At the HSE06 (partly with r²SCAN force constants) + T-matrix and Boltzmann transport level, fluorine incorporated on the carbon sublattice in 4H-SiC (4H polytype, hexagonal C site, charge state -1, F relaxed off-center, free-carrier scattering neglected, defect concentration 1×10²⁰ cm⁻³) (remark: the same calculation in r2SCAN missed its lab check on dopants that give free carriers; the defect's scattering is probably a little low; from a small supercell, whose images affect the defect strongly) shows a mean phonon-defect scattering rate from the force-constant change alone (2 THz) of 0.63 ns⁻¹, a mean phonon-defect scattering rate from the force-constant change alone (3 THz) of 4.0 ns⁻¹, a mean phonon-defect scattering rate from the force-constant change alone (4 THz) of 19 ns⁻¹, a mean phonon-defect scattering rate from the force-constant change alone (6 THz) of 210 ns⁻¹, a mean phonon-defect scattering rate from the force-constant change alone (8 THz) of 170 ns⁻¹ and a mean phonon-defect scattering rate from the force-constant change alone (12 THz) of 130 ns⁻¹.